DFT results

Cu4ZrS4 in I-42m
functional: OFR2
harmonic mean of the directional hole effective masses: 1.677 mₑ